With DFT (r2SCAN), we obtain for the point defect Ta(Sc) in Sc2Si3 [No. 43] (1 of 12 replaced) a D(E) averaged from about 0.4 eV below to about 0.4 eV above EF of 0.357 states/eV per atom. With hybrid DFT (HSE06), we obtain for VW [Pm-3m] a D(E) averaged from about 0.4 eV below to about 0.4 eV above EF of 0.734 states/eV per atom. Calculations on the point defect Hf(Zr) (15-fold site) in Zr3AlS [No. 63] (1 of 18 replaced) with hybrid DFT (HSE06) yield a D(E) averaged from about 0.4 eV below to about 0.4 eV above EF of 0.486 states/eV per atom. Calculations on a neutral Ir-on-Ta antisite in Ta2Ir2Au [P4/mbm] (30-atom cell) with DFT-LDA yield a D(E) averaged from about 0.4 eV below to about 0.4 eV above EF of 0.581 states/eV per atom. Calculations on Ca substituting for Sr in Sr2Au3Al6 [P31m] (1 in 6) with r2SCAN-L yield a D(E) averaged from about 0.4 eV below to about 0.4 eV above EF of 0.407 states/eV per atom. Calculations on Ba4AgGe [No. 15] with AM05 yield a D(E) averaged from about 0.4 eV below to about 0.4 eV above EF of 1.006 states/eV per atom. Calculations on the point defect Co(Cu) (site 4 of 4) in Mo3Cu4Al4 [No. 8] (1 of 12 replaced) with AM05 yield a D(E) averaged from about 0.4 eV below to about 0.4 eV above EF of 0.557 states/eV per atom. With DFT (r2SCAN), we obtain for the point defect Va(Nb)⁰ (site 2 of 2) in Nb2WCo9 [No. 160] (36-atom host supercell) a D(E) averaged from about 0.4 eV below to about 0.4 eV above EF of 0.687 states/eV per atom, a near-EF spin polarization of -52.56 %, a cell spin magnetic moment of 21.37 μB and a maximum site-projected spin moment of 1.483 μB. Calculations on Cs2ZnCl5 [No. 123] with TM yield a D(E) averaged from about 0.4 eV below to about 0.4 eV above EF of 1.195 states/eV per atom. With HSE06+D3(BJ), we obtain for Hf3S2SeTe3 [Cm] a D(E) averaged from about 0.4 eV below to about 0.4 eV above EF of 0.080 states/eV per atom. With hybrid DFT (HSE06), we obtain for the point defect C(B) (6-fold site) in ZrIr3B4 [No. 176] (1 of 16 replaced) a D(E) averaged from about 0.4 eV below to about 0.4 eV above EF of 0.194 states/eV per atom. With DFT (r2SCAN), we obtain for the point defect Br(Te) in La3Te2S [No. 164] (1 of 8 replaced) a D(E) averaged from about 0.4 eV below to about 0.4 eV above EF of 0.647 states/eV per atom. With GFN1-xTB (tight binding), we obtain for a neutral W-on-Se antisite (site 1 of 2) in NbW4S8Se2 [Cm] (30-atom cell) (remark: doubtful: the average over energy may be far from the value at the Fermi level itself, and can even change the other way) a D(E) averaged from about 0.4 eV below to about 0.4 eV above EF of 0.381 states/eV per atom. With DFT (PBEsol), we obtain for the point defect Hf(Ti) in gamma-CuTi-type TiAg (1 of 16 replaced) a D(E) averaged from about 0.4 eV below to about 0.4 eV above EF of 0.568 states/eV per atom. Calculations on BaSr2Au3O6 [No. 12] with DFT (r2SCAN) yield a D(E) averaged from about 0.4 eV below to about 0.4 eV above EF of 1.125 states/eV per atom and an energy relative to the composition-weighted average of BaAuO2 and SrAuO2 in their R-3m forms of 2.221 meV per atom. Calculations on the point defect In(Sn) (site 2 of 3) in La2Pd3TiSn4 [No. 21] (1 of 12 replaced) with hybrid DFT (HSE06) yield a D(E) averaged from about 0.4 eV below to about 0.4 eV above EF of 0.399 states/eV per atom. With DFT (r2SCAN), we obtain for a neutral Si vacancy (site 4 of 5) in Ru8GeSi7 [P4/mmm] (32-atom cell) a D(E) averaged from about 0.4 eV below to about 0.4 eV above EF of 0.252 states/eV per atom. Calculations on K3ZnF6 [I4/m] with DFT (PBEsol) yield a D(E) averaged from about 0.4 eV below to about 0.4 eV above EF of 0.634 states/eV per atom. Calculations on the point defect Ru(Rh) in RhPdCuIn [No. 216] (1 of 8 replaced) with WC yield a D(E) averaged from about 0.4 eV below to about 0.4 eV above EF of 0.486 states/eV per atom. Calculations on the point defect Co(Au) in Au [No. 229] (doped with 1.85% cobalt) with DFT (r2SCAN) (remark: doubtful) yield a D(E) averaged from about 0.4 eV below to about 0.4 eV above EF of 0.299 states/eV per atom and a near-EF spin polarization of -0.91 %. With DFT (r2SCAN), we obtain for BaSrAu2As2 [No. 119] a D(E) averaged from about 0.4 eV below to about 0.4 eV above EF of 0.181 states/eV per atom. With OFR2, we obtain for UAuSb2 [No. 129] a D(E) averaged from about 0.4 eV below to about 0.4 eV above EF of 1.099 states/eV per atom and a maximum site-projected spin moment of 2.333 μB. With DFT (r2SCAN), we obtain for the point defect Br(F) (2-fold site) in FeAg3F7 [No. 65] (doped with 3.57% bromine) (remark: not the ground state) a D(E) averaged from about 0.4 eV below to about 0.4 eV above EF of 0.341 states/eV per atom, a near-EF spin polarization of 48.34 %, a cell spin magnetic moment of 16 μB and a maximum site-projected spin moment of 4.123 μB. Calculations on the point defect Ca(i)⁰ in Ca6MgGa [No. 139] (32-atom host supercell) with DFT (PBEsol) (remark: doubtful: a label or description may not fit the structure that was computed) yield a D(E) averaged from about 0.4 eV below to about 0.4 eV above EF of 0.969 states/eV per atom.